{"formula": "hydroxylated m-HfO₂(-111) slab with 2.3 singly coordinated and 2.3 bridge-bonded OH groups per nm² of surface", "case": "surface Hf atom (bonded to 6 O, and to O of the adsorbate; 1.8 Å below the adsorbate-free surface's top heavy atom) beside the adsorbed product of the step (O)2Hf(C5H5)(NMe2)* + H2O → (O)2Hf(C5H5)(OH)* + HNMe2 (earlier: HfCp(NMe2)3 binds at O-H and loses NMe2 as HNMe2, then the grafted group loses NMe2 as HNMe2 to another O-H), surface coverage 0.76 nm⁻²", "xc": "HSE06 ΔSCF on r2SCAN+rVV10 geometries", "remark": "its lab check passed, but had no case like this; the product may have lower forms; less sure for a transition metal in a compound", "Hf 4f7/2 chemical shift referenced to the substrate's own Hf 4f7/2 line [eV]": 0.11}
{"formula": "silanol-terminated SiO₂ (α-cristobalite, (101) face) with 4.9 single ≡Si–OH sites per nm²", "case": "Hf atom (in C9H23HfN3; bonded to 3 N, and to 2 O of the surface) of the adsorbed product of the step O-Hf(NEtMe)3* + H → O-Hf(NEtMe)2(NMeCHMe)* + H2 (earlier: Hf(NEtMe)4 binds at O-H and loses NEtMe as HNEtMe), surface coverage 0.61 nm⁻²", "xc": "r2SCAN ΔSCF on r2SCAN+rVV10 geometries", "remark": "not checked against measurements; the product may have lower forms; less sure for a transition metal in a compound", "hafnium 4f7/2 photoemission binding-energy shift ΔEb, referenced to Hf bound to 4 N in tetrakis(ethylmethylamino)hafnium gas [eV]": 0.48, "initial-state part of the Hf 4f7/2 shift (relative to Hf bonded to 4 N in gaseous Hf(NEtMe)4) [eV]": 1.20, "final-state (screening) part of the Hf 4f7/2 shift (relative to Hf bonded to 4 N in gaseous Hf(NEtMe)4) [eV]": -0.72}
{"formula": "amorphous Si₃N₄ (NH₂: 4.3 nm⁻², NH: 4.3 nm⁻²)", "case": "Hf atom (bonded to 4 I, and to 2 N of the surface) of intact adsorbed HfI4, surface coverage 0.86 nm⁻²", "xc": "r2SCAN ΔSCF on r2SCAN+rVV10 geometries", "remark": "not checked against measurements; one small patch, and a learned potential made the glass; the surface is metastable, as it has a lower form; at best metastable, as a reacted form is lower; less sure, as electrons probably drifted into a level that the hole pulls down; less sure for a transition metal in a compound", "shift in Hf 4f7/2 core ionisation energy relative to hafnium attached to 4 I in HfI₄ gas [eV]": -2.41, "final-state component ΔE_final of the Hf 4f7/2 shift from Hf bonded to 4 I in HfI₄ gas [eV]": -0.99}